Crystal  System  Theory  Remark  Result
amorphous In-Ga-Zn-O (In:Ga:Zn = 2:1:3)  Zn atom (neighbours O at 2.01, 2.01 and 2.08 Å; H at 1.73 Å; nearest metal Zn at 3.05 Å; 1.73 Å from the defect) at an O vacancy holding one H (charge +1; as H on metal; the missing O was bonded to 2 In and 2 Zn; nearest metals Zn at 2.0 Å, In at 2.3 Å, In at 2.3 Å, Zn at 3.0 Å and Zn at 3.1 Å)  HSE06 on r2SCAN geometries  such values missed their lab check; a learned potential made the glass  nuclear quadrupole coupling constant C_Q of ⁶⁷Zn 16.4 MHz; asymmetry parameter η of the electric field gradient tensor 0.85
amorphous GaZnO_x (Ga/Zn = 2/1)  Zn atom (bonded to 4 O at 1.89 to 1.99 Å), defect-free, quenched sample 6  HSE06 on r2SCAN geometries  such values missed their lab check; a learned potential made the glass  nuclear quadrupole coupling constant C_Q of ⁶⁷Zn 17.6 MHz
amorphous GaZnO_x (Ga/Zn = 1/2)  Zn atom (bonded to 4 O at 1.94 to 2.03 Å) (the higher in coupling of 2 such), defect-free, quenched sample 5  HSE06 on r2SCAN geometries  such values missed their lab check; a learned potential made the glass  nuclear quadrupole coupling constant C_Q of ⁶⁷Zn 21.1 MHz
amorphous InZnO_x (In/Zn = 1/1)  Zn atom (bonded to 4 O; 3.96 Å from the defect) at interstitial H (charge +1; as a hydroxyl; nearest metals Zn at 2.5 Å, Zn at 2.5 Å, In at 2.6 Å, Zn at 2.9 Å and Zn at 2.9 Å)  LAK on r2SCAN geometries  such values missed their lab check; a learned potential made the glass  nuclear quadrupole coupling constant C_Q of ⁶⁷Zn -26.3 MHz
amorphous GaZnO_x (Ga/Zn = 1/1)  Zn atom (bonded to 4 O; 3.41 Å from the defect) at an O vacancy (charge 0; the missing O was bonded to 3 Ga; nearest metals Ga at 1.6 Å, Ga at 1.7 Å, Ga at 2.4 Å, Zn at 3.0 Å and Zn at 3.4 Å)  r2SCAN meta-GGA  such values missed their lab check; a learned potential made the glass  nuclear quadrupole coupling constant C_Q of ⁶⁷Zn 28.6 MHz; asymmetry parameter η of the electric field gradient tensor 0.29
amorphous InZnO_x (In/Zn = 1/3)  Zn atom (bonded to 4 O; 3.85 Å from the defect) at an O vacancy (charge +2; the missing O was bonded to 4 Zn; nearest metals Zn at 1.8 Å, Zn at 1.9 Å, Zn at 2.0 Å, Zn at 2.1 Å and Zn at 3.0 Å)  LAK on r2SCAN geometries  such values missed their lab check; a learned potential made the glass  nuclear quadrupole coupling constant C_Q of ⁶⁷Zn -21.2 MHz
amorphous InZnO_x (In/Zn = 1/5)  Zn atom (bonded to 4 O; 2.66 Å from the defect) at an O vacancy holding one H (charge -1; as H on metal; the missing O was bonded to 2 In and 2 Zn; nearest metals Zn at 1.8 Å, In at 2.3 Å, In at 2.4 Å, Zn at 2.7 Å and Zn at 3.6 Å)  HSE06 on r2SCAN geometries  such values missed their lab check; a learned potential made the glass; it may ionize in a larger cell; metals trap two of the electrons, and in HSE06 such forms are almost never as stable as charge +1; the sign means little, as η is near 1  nuclear quadrupole coupling constant C_Q of ⁶⁷Zn 28.3 MHz
amorphous In-Ga-Zn-O (In:Ga:Zn = 4:1:1)  Zn atom (bonded to 5 O; 2.55 Å from the defect) at interstitial H (charge +1; as a hydroxyl; nearest metals In at 2.5 Å, Zn at 2.5 Å, In at 2.6 Å, In at 2.8 Å and In at 3.0 Å)  LAK on r2SCAN geometries  such values missed their lab check; a learned potential made the glass; the sign means little, as η is near 1  nuclear quadrupole coupling constant C_Q of ⁶⁷Zn 17.2 MHz
amorphous InZnO_x (In/Zn = 1/2)  Zn atom (bonded to 4 O; 2.37 Å from the defect) at interstitial H (charge +1; as a hydroxyl; nearest metals Zn at 2.3 Å, Zn at 2.4 Å, Zn at 2.5 Å, In at 2.6 Å and Zn at 2.7 Å)  HSE06 on r2SCAN geometries  such values missed their lab check; a learned potential made the glass; includes a lasting rearrangement of the glass  nuclear quadrupole coupling constant C_Q of ⁶⁷Zn -16.3 MHz
amorphous InZnO_x (In/Zn = 2/1)  Zn atom (bonded to 5 O at 2.03 to 2.25 Å) (the higher in coupling of 2 such), defect-free, quenched sample 5  r2SCAN meta-GGA  such values missed their lab check; a learned potential made the glass  nuclear quadrupole coupling constant C_Q of ⁶⁷Zn 20.3 MHz; asymmetry parameter η of the electric field gradient tensor 0.58
amorphous In-Ga-Zn-O (In:Ga:Zn = 5:1:3)  Zn atom (bonded to 4 O; 3.35 Å from the defect) at interstitial H (charge -1; as H on metal; nearest metals In at 1.8 Å, In at 1.9 Å, Zn at 2.8 Å, Ga at 2.9 Å and Zn at 3.2 Å)  LAK on r2SCAN geometries  such values missed their lab check; a learned potential made the glass; usually not the lowest form at this charge  nuclear quadrupole coupling constant C_Q of ⁶⁷Zn -29.2 MHz
amorphous In-Ga-Zn oxide (In:Ga:Zn = 5:1:6)  Zn atom (bonded to 4 O at 1.91 to 2.13 Å), defect-free, quenched sample 7  HSE06 on r2SCAN geometries  such values missed their lab check; a learned potential made the glass  nuclear quadrupole coupling constant C_Q of ⁶⁷Zn 19.7 MHz
amorphous In-Ga-Zn-O (In:Ga:Zn = 1:3:6)  Zn atom (bonded to 5 O at 2.01 to 2.19 Å), defect-free, quenched sample 5  r2SCAN meta-GGA  such values missed their lab check; a learned potential made the glass  nuclear quadrupole coupling constant C_Q of ⁶⁷Zn 12.8 MHz; asymmetry parameter η of the electric field gradient tensor 0.81
amorphous In-Ga-Zn-O (In:Ga:Zn = 1:1:4)  Zn atom (bonded to 4 O at 1.90 to 2.05 Å), defect-free, quenched sample 6  HSE06 on r2SCAN geometries  such values missed their lab check; a learned potential made the glass  nuclear quadrupole coupling constant C_Q of ⁶⁷Zn -25.2 MHz
amorphous In-Ga-Zn-O (In:Ga:Zn = 1:3:2)  Zn atom (bonded to 4 O at 1.93 to 2.00 Å), defect-free, quenched sample 6  HSE06 on r2SCAN geometries  such values missed their lab check; a learned potential made the glass  nuclear quadrupole coupling constant C_Q of ⁶⁷Zn 22.4 MHz
amorphous GaZnO_x (Ga/Zn = 1/5)  Zn atom (bonded to 3 O and 1 H; to 4 O without the defect; 1.79 Å from the defect) at an O vacancy holding one H (charge +1; as H on metal; the missing O was bonded to 1 Ga and 2 Zn; nearest metals Ga at 1.8 Å, Zn at 1.9 Å, Zn at 2.4 Å, Zn at 3.3 Å and Zn at 3.6 Å)  LAK on r2SCAN geometries  such values missed their lab check; a learned potential made the glass; the sign means little, as η is near 1  nuclear quadrupole coupling constant C_Q of ⁶⁷Zn -18.9 MHz
amorphous In-Ga-Zn oxide (In:Ga:Zn = 1:2:1)  Zn atom (bonded to 4 O; 3.25 Å from the defect) at an O vacancy (charge +2; the missing O was bonded to 1 In and 2 Ga; nearest metals Ga at 2.0 Å, In at 2.4 Å, Ga at 3.0 Å, Ga at 3.1 Å and Ga at 3.2 Å)  HSE06 on r2SCAN geometries  such values missed their lab check; a learned potential made the glass  nuclear quadrupole coupling constant C_Q of ⁶⁷Zn -36.5 MHz
amorphous In-Ga-Zn oxide (In:Ga:Zn = 3:2:1)  Zn atom (bonded to 4 O at 1.91 to 2.02 Å), defect-free, quenched sample 4  HSE06 on r2SCAN geometries  such values missed their lab check; a learned potential made the glass  nuclear quadrupole coupling constant C_Q of ⁶⁷Zn -15.9 MHz
amorphous In-Ga-Zn-O (In:Ga:Zn = 2:1:2)  Zn atom (bonded to 4 O; 3.78 Å from the defect) at an O vacancy (charge +2; the missing O was bonded to 2 In and 1 Zn; nearest metals In at 2.3 Å, Zn at 2.6 Å, Zn at 2.8 Å, In at 2.9 Å and Zn at 3.2 Å)  LAK on r2SCAN geometries  such values missed their lab check; a learned potential made the glass  nuclear quadrupole coupling constant C_Q of ⁶⁷Zn 30.8 MHz
amorphous Ga-Zn oxide (Ga:Zn = 5:1)  Zn atom (bonded to 4 O and 1 H; to 4 O without the defect; 1.72 Å from the defect) at an O vacancy with one H 2.4 Å away (charge -1; as H on metal; the missing O was bonded to 3 Ga; the metals nearest to the vacant site are Ga at 1.5 Å, Ga at 1.7 Å, Ga at 2.1 Å, Ga at 3.1 Å and Zn at 3.4 Å)  LAK on r2SCAN geometries  such values missed their lab check; a learned potential made the glass; metals trap two of the electrons  nuclear quadrupole coupling constant C_Q of ⁶⁷Zn 17.9 MHz
amorphous InZnO_x (In/Zn = 5/1)  Zn atom (bonded to 5 O; to 4 O without the defect; 2.50 Å from the defect) at interstitial H (charge +1; as a hydroxyl; nearest metals Zn at 2.5 Å, In at 2.6 Å, In at 2.6 Å, In at 3.0 Å and Zn at 3.2 Å)  r2SCAN meta-GGA  such values missed their lab check; a learned potential made the glass  nuclear quadrupole coupling constant C_Q of ⁶⁷Zn 15.6 MHz; asymmetry parameter η of the electric field gradient tensor 0.45
amorphous In-Ga-Zn oxide (In:Ga:Zn = 2:3:1)  Zn atom (bonded to 3 O; to 4 O without the defect; 2.92 Å from the defect) at an O vacancy (charge 0; the missing O was bonded to 2 Ga and 1 Zn; nearest metals Ga at 0.9 Å, Ga at 2.0 Å, Zn at 2.2 Å, Zn at 2.9 Å and Ga at 3.2 Å)  LAK on r2SCAN geometries  such values missed their lab check; a learned potential made the glass; includes a lasting rearrangement of the glass  nuclear quadrupole coupling constant C_Q of ⁶⁷Zn 47.3 MHz